DFT results

VMo3Ge5Si3 [Pm], neutral vanadium-on-Mo antisite (site 1 of 3), 24-atom cell | DFT-r2SCAN | average outward displacement of the defect's nearest neighbors -0.024 angstrom | displacement d_max of the most displaced host atom 0.041 angstrom
(010)-oriented Ga4NP2As surface [Cm], 3.7 Å film | DFT-PBEsol | computed minimum direct band gap 2.241 eV
β-BeH2O2 | PBEsol+D3(BJ) | computed largest eigenvalue gap in the neighborhood of the Fermi level 5.627 eV | computed E_LUMO − E_HOMO 5.627 eV
Sc4Pd2CuIn [R-3m], neutral In-on-Pd antisite (InPd), 32-atom cell, from the pure elements | r2SCAN+SOC | formation energy 0.84 eV
Rb3NbSe3Te [R3m], neutral interstitial Nb (Nb_i), 32-atom cell, from the pure elements | DFT-PBEsol | formation energy 2.34 eV
Pb4S3Se [P21/m], (100) surface, 7.9 Å film | MS2 | CBM depth below vacuum 3.33 eV
(110)-oriented VAu3 surface [P4/nmm], 11.0 Å film | DFT-r2SCAN | D(E) averaged from about 0.2 eV below to about 0.2 eV above EF 0.603 states/eV per atom
Na2H6PtO6 [P-3] | LMBJ | computed largest eigenvalue gap in the neighborhood of the Fermi level 4.203 eV | computed E_LUMO − E_HOMO 4.203 eV